DFT results

gaseous SiCl(NH3), name: amminechlorosilicon; B2GP-PLYP-D3(BJ)//ωB97X-D3(BJ) (remark: not checked against measurements); vertical ionization energy: 6.28 eV; adiabatic ionization energy: 6.13 eV; adiabatic EA with the anion optimized to a complex of weakly interacting fragments: 0.54 eV; anion vertical detachment energy (anion consists of loosely bound fragments): 1.55 eV
Mo(110) (clean surface), surface Mo atom (bonded to 10 Mo, and to C and Al of the adsorbate; 0.1 Å above the adsorbate-free surface's top heavy atom) beside the adsorbed product of the step AlMe2* → AlMe* + Me* (earlier: AlMe3 monomer dissociates at its bond to Me), surface coverage 0.89 nm⁻²; RPBE ΔSCF on r²SCAN+rVV10 geometries (remark: its lab check passed, but had no case like this; the product may have lower forms); BE(Mo 3d5/2) relative to the Fermi edge with single-line experimental calibration: 227.81 eV; ΔBE(Mo 3d5/2) vs. the substrate peak: -0.09 eV
a-SiO2 slab with 4.1 surface OH per nm², reaction C5H9O2* + H* → tBuCOOH at a full inhibitor layer of pivalic acid (bound by tBuCOOH + OH* → C5H9O2* + H2O; 2.8 per nm²), 1.45 nm² supercell; transition-state theory on r²SCAN+rVV10 (remark: this method missed its lab check on layers' densities and losses; an approximate top, which may be no true saddle; an unconfirmed saddle; one patch of a glass that a learned potential made; the saddle covers only part of the step; the slab has a lower form; with estimated vibrations); Arrhenius E_a,fwd at 250 °C: 1.26 eV; forward log10 A (A in s⁻¹, 250 °C): 13.2; log10(k_f/s⁻¹) at 250 °C: 1.0; log10 of the backward rate constant (s⁻¹) at 250 °C: 11.6
a-HfO2 slab with 6.7 surface OH per nm², reaction [C2H3O2]* + HfCp(NMe2)3 → NMe2* + [C2H3O2]Hf(C5H5)(NMe2)2* (HfCp(NMe2)3 = (cyclopentadienyl)tris(dimethylamido)hafnium) at a full inhibitor layer of acetic acid (bound by AcOH + OH* → C2H3O2* + H2O; 6.7 per nm²), less one molecule per cell,, 1.19 nm² supercell, gas pressure 10 Pa; transition-state theory on ωB97M-V//r²SCAN+rVV10 (remark: not checked against measurements; one patch of a glass that a learned potential made; with estimated vibrations); log10 of the surface reaction rate constant relative to the adsorbed state, k in s⁻¹, T = 250 °C: -14.0